First-principles data

When In4Ga3BAl2Sb10 (C2) is calculated with PBEsol, the alloy formation enthalpy from the C2221 parent compounds In2Ga2AlSb5 and In2B2AlSb5 is 1.317 meV per atom.
We ran HSE06 on In4GaB3Al2Sb10 (C2) (remark: doubtful: it includes the strain energy of another functional's geometry) and found that its alloy formation enthalpy from the C2221 parent compounds In2Ga2AlSb5 and In2B2AlSb5 is -15.68 meV per atom.